With r²SCAN, we obtain for the oxygen vacancy near the interface of nitridation-treated SiO2 on the polar surfaces of 4H-SiC (defect 5.4 Å deep in amorphous SiO2 from interface no. 2, nitridated SiO2 on the C face of (000-1) 4H-SiC, at a site bound to 2 Si) (remark: one site in one model; shallow levels aren't counted; the carrier is trapped on other atoms nearby; its rebonding leaves an atom further out short of a bond) a stable charge state at the VBM of 4H-SiC of 1 e.